We ran PET-OMat-S (machine-learned potential) on B19 WIr (Pmma) (+1.6% biaxial strain in the (001) plane) and found that its strain-induced change in total energy is 15.16 meV/atom and its mean in-plane normal stress in the tension-positive convention is 9.824 GPa.
We ran r2SCAN+rVV10 on As1 Nb1 (I4_1md) (-1% isotropic strain within the (110) plane) and found that its strain-induced change in total energy is 4.560 meV/atom and its mean in-plane normal stress in the tension-positive convention is -4.081 GPa.